Simulation summary

formula & symmetry & case & functional & remark & result \\
\hline
rutile GeO$_{2}$ & - & pair made of an arsenic-on-germanium substitution and the hydrogen interstitial, charge +1, spin 1/2, about C1 symmetry, nucleus: O with 2 Ge at 1.86 to 1.93 Å and 1 As at 1.91 Å, 1.91 Å from the atom with the most spin & DD-PBE0 on HSE06 geometries & this charge is never the stable one & ¹⁷O isotropic hyperfine coupling constant -98.0 MHz; axial component of the ¹⁷O hyperfine tensor, (A∥ − A$_{iso}$)/2 -18.3 MHz; ¹⁷O quadrupole coupling constant 8.39 MHz; net spin within the atom's Voronoi cell 0.109 electrons \\
magnesium oxide MgO & Fm$\bar{3}$m & pair made of a gallium-on-magnesium substitution and a nitrogen-on-oxygen substitution, charge -1, spin 1/2, about C4v symmetry, nucleus: O with 6 Mg at 2.08 to 2.14 Å, 4.91 Å from the atom with the most spin, mean of 4 alike & PBEsol on HSE06 geometries & this charge is never the stable one & ¹⁷O isotropic hyperfine coupling constant -11.6 MHz; axial component of the ¹⁷O hyperfine tensor, (A∥ − A$_{iso}$)/2 -0.21 MHz; ¹⁷O quadrupole coupling constant 0.31 MHz; net spin within the atom's Voronoi cell 0.003 electrons \\
HfO2 & Pca21 & Ta on Hf's site next to interstitial H, charge -1, spin 1/2, about C1 symmetry, nucleus: O with 2 Hf at 2.05 to 2.11 Å, 1 Ta at 2.06 Å and 1 H at 2.28 Å, 2.06 Å from the atom with the most spin & DD-PBE0 on HSE06 geometries & the electron may be partly the host's own & ¹⁷O isotropic hyperfine coupling constant -2.05 MHz; axial component of the ¹⁷O hyperfine tensor, (A∥ − A$_{iso}$)/2 -6.11 MHz; ¹⁷O quadrupole coupling constant 2.77 MHz; net spin within the atom's Voronoi cell 0.053 electrons \\
α-Al$_{2}$O$_{3}$ & - & pair made of a carbon-on-oxygen substitution and a zinc-on-aluminum substitution, charge 0, spin 1/2, about C1 symmetry, nucleus: O with 4 Al at 1.83 to 1.98 Å, 2.5 Å from the atom with the most spin & r²SCAN on HSE06 geometries & this charge is never the stable one; in a test radical the isotropic part was over 25% off the all-electron value & ¹⁷O isotropic hyperfine coupling constant -25.2 MHz; axial component of the ¹⁷O hyperfine tensor, (A∥ − A$_{iso}$)/2 -9.70 MHz \\
baddeleyite (ZrO$_{2}$) & - & pair made of a germanium-on-zirconium substitution and an yttrium-on-zirconium substitution, charge 0, spin 1/2, about C1 symmetry, nucleus: O with 3 Zr at 2.12 to 2.18 Å and 1 O at 2.20 Å, with the most spin & PBEsol on HSE06 geometries & a lower, rearranged state exists & ¹⁷O isotropic hyperfine coupling constant -40.9 MHz; axial component of the ¹⁷O hyperfine tensor, (A∥ − A$_{iso}$)/2 -71.9 MHz; ¹⁷O quadrupole coupling constant -6.36 MHz; net spin within the atom's Voronoi cell 0.459 electrons \\
cubic Y2O3 & Ia-3 & Ca on Y's site next to Zr on Y's site, charge +1, spin 1/2, on the Y site with 6 O at a mean 2.28 Å and the Y site with 6 O at a mean 2.28 Å, about C1 symmetry, nucleus: O with 4 Y at 2.25 to 2.34 Å, 2.85 Å from the atom with the most spin & r²SCAN on HSE06 geometries & in a test radical the isotropic part was over 25% off the all-electron value & ¹⁷O isotropic hyperfine coupling constant -10.8 MHz; axial component of the ¹⁷O hyperfine tensor, (A∥ − A$_{iso}$)/2 -13.4 MHz \\
β-Ga$_{2}$O$_{3}$ & C2/m & pair made of a carbon-on-oxygen substitution and a calcium-on-gallium substitution, charge 0, spin 1/2, on the O site with 3 Ga at a mean 1.91 Å and the Ga site with 6 O at a mean 2.00 Å, about C1 symmetry, nucleus: O with 3 Ga at 1.84 to 1.91 Å, 2.93 Å from the atom with the most spin & r²SCAN on HSE06 geometries & in a test radical the isotropic part was over 25% off the all-electron value & ¹⁷O isotropic hyperfine coupling constant -21.5 MHz; axial component of the ¹⁷O hyperfine tensor, (A∥ − A$_{iso}$)/2 -4.67 MHz \\
ordered Hf$_{0.5}$Zr$_{0.5}$O$_{2}$ & Pc & pair made of a tantalum-on-hafnium substitution and interstitial oxygen, polar orthorhombic phase, Hf and Zr in alternate (001) planes, charge -2, spin 1/2, about C1 symmetry, nucleus: O with 2 Zr at 2.07 to 2.17 Å, 1 Hf at 2.08 Å and 1 Ta at 2.65 Å, 2.65 Å from the atom with the most spin & DD-PBE0 on HSE06 geometries & - & ¹⁷O isotropic hyperfine coupling constant -3.99 MHz; axial component of the ¹⁷O hyperfine tensor, (A∥ − A$_{iso}$)/2 -0.49 MHz; ¹⁷O quadrupole coupling constant -1.25 MHz; net spin within the atom's Voronoi cell 0.008 electrons \\
bixbyite In2O3 & Ia-3 & Br on O's site, charge +2, spin 1/2, about C1 symmetry, nucleus: O with 4 In at 2.12 to 2.25 Å, 2.69 Å from the atom with the most spin & r²SCAN on HSE06 geometries & in a test radical the isotropic part was over 25% off the all-electron value & ¹⁷O isotropic hyperfine coupling constant -9.75 MHz; axial component of the ¹⁷O hyperfine tensor, (A∥ − A$_{iso}$)/2 -11.9 MHz \\
low quartz (SiO$_{2}$) & - & pair made of a boron-on-silicon substitution and the potassium interstitial, charge +1, spin 1/2, about C1 symmetry, nucleus: O with 2 Si at 1.59 to 1.62 Å, 2.6 Å from the atom with the most spin & PBEsol on HSE06 geometries & - & ¹⁷O isotropic hyperfine coupling constant -1.43 MHz; axial component of the ¹⁷O hyperfine tensor, (A∥ − A$_{iso}$)/2 -7.89 MHz; ¹⁷O quadrupole coupling constant -4.35 MHz; net spin within the atom's Voronoi cell 0.045 electrons \\
HfSiO$_{4}$ & I4$_{1}$/amd & zinc-on-hafnium substitution, charge -1, spin 1/2, about Cs symmetry, nucleus: O with 1 Si at 1.63 Å and 2 Hf at 2.12 to 2.30 Å, 2.64 Å from the atom with the most spin, mean of 2 alike & DD-PBE0 on HSE06 geometries & this charge is never the stable one & ¹⁷O isotropic hyperfine coupling constant -6.39 MHz; axial component of the ¹⁷O hyperfine tensor, (A∥ − A$_{iso}$)/2 -7.60 MHz; ¹⁷O quadrupole coupling constant -2.62 MHz; net spin within the atom's Voronoi cell 0.041 electrons \\
hexagonal La$_{2}$O$_{3}$ & P$\bar{3}$m1 & manganese-on-lanthanum substitution, charge -1, spin 5/2, about C3v symmetry, nucleus: O with 1 Mn at 2.15 Å and 3 La at 2.33 Å, 2.15 Å from the atom with the most spin & HSE06 & - & ¹⁷O isotropic hyperfine coupling constant -7.42 MHz; axial component of the ¹⁷O hyperfine tensor, (A∥ − A$_{iso}$)/2 -1.16 MHz; ¹⁷O quadrupole coupling constant -1.72 MHz; quadrupolar asymmetry parameter η$_{Q}$ 0.00; net spin within the atom's Voronoi cell 0.072 electrons; site-projected net spin of s character (PAW sphere) 0.004 electrons \\